compound, symmetry, case, method, remark, result
isolated neutral Tc–Hf diatomic system, -, "lowest-energy electronic solution found, vs. two non-interacting atoms", scalar-relativistic CCSD(T), not checked against measurements, energy relative to the separated atoms at R = 0.9 Å 350.5 eV; energy relative to the separated atoms at R = 1 Å 206.8 eV
amorphous InGaO_x (In/Ga = 2/1), -, "In atom (neighbours O at 2.10, 2.11, 2.11, 2.14 and 2.21 Å; nearest metal Ga at 3.06 Å; 2.36 Å from the defect) at an O vacancy (charge +1; the missing O was bonded to 4 In; nearest metals In at 2.1 Å, In at 2.2 Å, In at 2.4 Å, In at 2.5 Å and Ga at 3.4 Å)", DFT-r2SCAN, not checked against measurements; a learned potential made the glass; it may ionize in a larger cell; this method's Ga and In couplings were 30 to 70% too small in two measured radicals; the isotropic part lacks core polarization; this form is never the stable one in HSE06, isotropic hyperfine constant A_iso of ¹¹⁵In 413 MHz; ¹¹⁵In A-tensor principal value (smallest by absolute value) 403 MHz; second-strongest principal hyperfine coupling to the indium-115 nucleus 405 MHz; principal value of A(¹¹⁵In) with the largest magnitude 432 MHz
amorphous Al2O3 with 7.2 OH/nm², -, "reaction O-H* + HfCp2Me2 → O-Hf(C5H5)Me2* + CpH (HfCp2Me2 = bis(cyclopentadienyl)dimethylhafnium), lateral cell area: 1.11 nm²", HSE06-D3(BJ)//r2SCAN+rVV10, not checked against measurements; one patch of a glass that a learned potential made; the slab has a lower form, "reaction energy with the products still adsorbed, referenced to the separated reactants -1.42 eV; overall reaction energy, separated reactants to separated products -0.60 eV; reaction energy between isolated reactants and isolated products, surface annealed -0.81 eV; energy required to desorb the gaseous product 0.82 eV"
RuO4(ads) → RuO3(ads) + O(ads) on Ru(10-15) at an O precoverage of 8.9 nm⁻², -, simulation cell of 1.35 nm² in the surface plane, harmonic transition-state theory on r2SCAN+rVV10//rev-vdW-DF2, "the same calculation in rev-vdW-DF2 missed its lab check on clean surfaces' barriers; the barrier may be too high, as the path starts above the reactants' lowest state; the layer rearranges into a higher form than its reference, and a lower one may exist; the search may have missed a lower arrangement of the layer; the saddle is mainly another motion than the bond's breaking; may be too fast, as any rise to the separated fragments isn't counted", decadic logarithm of the reactive sticking coefficient at 300 °C in the absence of blocking by the layer 0.0
H2O + GeH2(GeH3)2 reaction yielding H2 + GeH(OH)(GeH3)2 in water, -, "un-ionized molecules at 1 M in pure water, without explicit solvation", PBE0-D3(BJ)/SMD//B3LYP-D4, checked against only a few measurements, Gibbs free energy of reaction at 25 °C 11.6 kJ/mol
AuCl(C2H4)⁺ → AuCl⁺ + C2H4 (gas phase), -, -, ωB97M-V//ωB97X-D3(BJ), not checked against measurements, ΔE of dissociation at 0 K 2.63 eV
clean 2×1 surface of pseudomorphic Si0.25Ge0.75(001) with the Si in-plane lattice parameter (in-plane strain −3.0%), -, "reaction AsH3(g) → AsH2* + H* (dissociative adsorption) at the two atoms of one dimer (bare Si and bare Si), 2.36 nm² slab cell", transition-state theory on r2SCAN+rVV10, this method missed its lab check on barriers; one random arrangement of the alloy, "log₁₀ of the rate of crossing the barrier from the gas, per free site, in s⁻¹, at p = 1 Torr and T = 400 °C 4.6; log₁₀ of the rate of crossing the barrier from the gas, per free site, in s⁻¹, at p = 1 Torr and T = 500 °C 4.3; base-10 logarithm of the rate constant (s⁻¹) at 300 °C, with the adsorbed state as the initial state 8.0; base-10 logarithm of the rate constant (s⁻¹) at 400 °C, with the adsorbed state as the initial state 8.7; base-10 logarithm of the rate constant (s⁻¹) at 500 °C, with the adsorbed state as the initial state 9.2"
InGaZnO4 in the amorphous phase, -, "O atom (bonded to 1 In, 1 Ga and 2 Zn; 3.18 Å from the defect) at an O vacancy (charge 0; the missing O was bonded to 1 In and 2 Zn; nearest metals Zn at 1.9 Å, In at 1.9 Å, Zn at 2.3 Å, Ga at 2.8 Å and Ga at 3.0 Å)", HSE06 on r2SCAN geometries, such values missed their lab check; a learned potential made the glass, ¹⁷O quadrupolar coupling constant C_Q -2.53 MHz
subsurface N interstitial in Mo(110), -, "1.8 N atoms/nm², lowest-energy site within 2.15 Å below the surface", r2SCAN+rVV10 on rescaled rev-vdW-DF2 geometries, the same calculation in rev-vdW-DF2 missed its lab check on pure metals, energy of absorption per N atom from NH3 gas with release of 3/2 H2 gas (negative if exothermic) 0.79 eV; energy relative to the adsorbed state N* 1.77 eV
Al(acac)3 adsorbed on α-cristobalite SiO2(101) with 4.9 single silanols per nm², -, "undissociated, 0.61 molecules/nm²", r2SCAN+rVV10, -, surface deformation energy 0.31 eV; E_def(adsorbate) 0.11 eV; ΔE_int of the deformed adsorbate and slab -1.89 eV; nonlocal vdW term of the adsorption energy -0.64 eV
bare TiN(100) surface, -, "bis(ethylcyclopentadienyl)ruthenium adsorbed on a full inhibitor layer of aniline (bound by aniline → C6H6N* + ½ H2; 4.5 per nm²), less one molecule per cell,, lateral cell area: 1.78 nm²", r2SCAN+rVV10, its electronic state is in doubt, closest-contact distance r_min from adsorbate H to inhibitor H 2.20 angstrom; height of the precursor's Ru relative to the undisturbed layer's topmost non-H atom 2.0 angstrom; net charge of the adsorbed molecule by Bader charge analysis 0.00 e
reaction Al(C2H5)3(g) + RuO4(g) → RuAl(s) + 3/2 C2H4(g) + 3/2 C2H6(g) + 2 O2(g), -, -, optB88-vdW//rev-vdW-DF2, "this method missed its lab check, putting depositions too far uphill", E_elec(products) − E_elec(reactants) 2.50 eV; Gibbs free energy change at 200 °C for gaseous reactants and products each at 1 bar 0.52 eV; Gibbs free energy change at 300 °C for gaseous reactants and products each at 1 bar 0.12 eV; Gibbs free energy change at 400 °C for gaseous reactants and products each at 1 bar -0.26 eV
β-silicon nitride, P6_3/m, "S_N defect, lowest formation energy configuration for each q", DFT-HSE06, a doubtful state; not checked against measurements, "(+1/-1) charge transition level above the VBM at -1.5% hydrostatic volume change 3.885 eV; (+1/-1) charge transition level above the VBM at +1.5% hydrostatic volume change 3.927 eV; defect level E(+1/-1) − Ev, (001) biaxial strain of -2% 3.849 eV; defect level E(+1/-1) − Ev, (001) biaxial strain of +2% 3.925 eV; Fermi level above EV at which the stable charge state changes between +1 and -1, for the lowest-energy defect orientation at -1% strain under uniaxial stress along [100] 3.872 eV; Fermi level above EV at which the stable charge state changes between +1 and -1, for the lowest-energy defect orientation at +1% strain under uniaxial stress along [100] 3.881 eV"
c-silicon, -, "Co_Si defect, total magnetization (μB): 2 for q = -1, 3 for q = -2", DFT-r2SCAN, one charge would lose its carrier to a band; such values missed their lab check, "reorganization energy in charge state -1, from the optimized geometry of charge state -2 0.10 eV; electron–phonon coupling strength (Huang–Rhys factor) in charge state -1, from the geometry of charge state -2 4.9; effective vibrational quantum ħΩ at charge -1 along the generalized coordinate Q between charge states -1 and -2 20 meV; reorganization energy in charge state -2, from the optimized geometry of charge state -1 0.11 eV; electron–phonon coupling strength (Huang–Rhys factor) in charge state -2, from the geometry of charge state -1 5.4; effective vibrational quantum ħΩ at charge -2 along the generalized coordinate Q between charge states -1 and -2 20 meV"
"amorphous WO3 with 4.1 OH per nm² (a model of tungsten's native oxide), carrying the product of Mo(CO)6 → Mo(CO)5* + CO", -, "reaction Mo(CO)5* + H2 → Mo(CO)5(H2) (which leaves the surface), surface cell area 1.46 nm², p = 10 Pa", transition-state theory on HSE06-D3(BJ)//r2SCAN+rVV10, not checked against measurements; one patch of a glass that a learned potential made; the precursor's own reaction is doubtful, Arrhenius activation energy of the reaction from the adsorbed state at 250 °C 0.53 eV; log10[k(250 °C)/s⁻¹] for the adsorbed precursor state reacting 6.5; base-10 logarithm of the reverse rate coefficient in s⁻¹ at 250 °C 9.4; log10(k_des/s⁻¹) of the gaseous product at 250 °C 11.9; log10 of the reaction probability per surface collision at 250 °C -5.9
"amorphous multicomponent oxide with In, Ga and Zn cations in a mole ratio of 3:1:2", -, "O atom (bonded to 1 In and 3 Zn; 3.09 Å from the defect) at an O vacancy (charge +2; the missing O was bonded to 1 In, 1 Ga and 2 Zn; nearest metals Ga at 1.9 Å, In at 2.4 Å, Zn at 2.4 Å, Zn at 2.9 Å and Zn at 3.0 Å)", LAK on r2SCAN geometries, such values missed their lab check; a learned potential made the glass; includes a lasting rearrangement of the glass, ¹⁷O quadrupolar coupling constant C_Q 4.50 MHz
gas-phase reaction SiHMe(OEt)2 + NH3 → SiMe(NH2)(OEt)2 + H2, -, -, ωB97M-V//PBE0-D3(BJ), -, ΔH_298K for the reaction -62.6 kJ/mol; Gibbs free energy of reaction at 298 K and 1 bar -53 kJ/mol; Gibbs free energy of reaction at 500 K and 1 bar -48 kJ/mol; Gibbs free energy of reaction at 700 K and 1 bar -44 kJ/mol
gas-phase reaction Ir(CH2CHCHCH2)Cp → Ir(CH2CHCHCH2) + Cp, -, -, RPBE//PBE0-D3(BJ), not checked against measurements, ΔH_298K of reaction 430.3 kJ/mol
Sc-doped tetragonal (P42/nmc) Hf0.5Zr0.5O2 with Sc on 6.25% of cation sites and compensating vacancies on 1.56% of O sites, -, "in-plane lattice fixed to the polar phase's (111) plane at +2% biaxial strain, most stable orientation of this phase, one Hf15Zr15Sc2O63 special quasirandom structure", HSE06 on r2SCAN+rVV10 geometries, "not checked against measurements; the tetragonal cell is distorted, and is tetragonal only on average", calculated band-gap energy (counting any defect levels) 5.63 eV
the reaction TiCp2* → Ti(cyclo[CCHCHCHCH])(Cp)* + H* on Al-terminated Al3Ti(110), -, -, harmonic transition-state theory on RPBE//rev-vdW-DF2, "a bond is so stretched that an adsorbate may be little more than its pieces; the barrier may be too low, as DFT didn't follow the whole path", log₁₀ of the forward rate constant kf (s⁻¹) at 200 °C 4.3; log₁₀ of the forward rate constant kf (s⁻¹) at 300 °C 5.8; log₁₀ of the forward rate constant kf (s⁻¹) at 400 °C 6.8
Al4Ca, I4/mmm, "Ca_Al defect, 4-fold Wyckoff position with 4mm site symmetry", RPBE + dilute-defect thermodynamics, not checked against measurements, "effective defect formation energy E_f,eff from the local Arrhenius slope of concentration at 300 °C, stoichiometric compound 3.29 eV; apparent defect formation energy at 300 °C, 0.2 at.% excess Al 3.92 eV; apparent defect formation energy at 300 °C, 0.2 at.% excess Ca 0.56 eV"
rock-salt zirconium nitride, Fm-3m, "Zr-vacancy-assisted migration of Zr-site Ta, path: the lowest for long-range travel", DFT-PBEsol, a rival form or path lies close; not checked against measurements, migration barrier at a hydrostatic volumetric strain of -1.5% 4.765 eV; migration barrier at a hydrostatic volumetric strain of +1.5% 4.325 eV; lowest migration barrier over all orientations under -2% biaxial strain in the (001) plane 4.785 eV; lowest migration barrier over all orientations under +2% biaxial strain in the (001) plane 3.811 eV; Em under [100] uniaxial stress at -1% strain (most favourable orientation) 4.516 eV; Em under [100] uniaxial stress at +1% strain (most favourable orientation) 4.388 eV
gaseous Se(OH)(OEt), -, name: ethoxo(hydroxo)selenium, PBE0-D3(BJ)//ωB97X-D3(BJ), not checked against measurements, IE_v 8.69 eV; adiabatic ionisation potential (AIP) 8.23 eV; adiabatic electron affinity (EA_a) 0.80 eV; anion VDE 2.62 eV
"W (110), bare", -, "reaction Hf(NMe2)4 → C8H23HfN4* + H* (by C-H scission; Hf(NMe2)4 = tetrakis(dimethylamido)hafnium) at a full inhibitor layer of C6H6 (bound by C6H6 → C6H5* + ½ H2; 2.7 per nm²), surface cell area 1.48 nm², p = 10 Pa", transition-state theory on rev-vdW-DF2//r2SCAN+rVV10, "not checked against measurements; a product has no bond to the surface, and might desorb; with estimated vibrations", base-10 logarithm of the reverse rate coefficient in s⁻¹ at 250 °C 8.4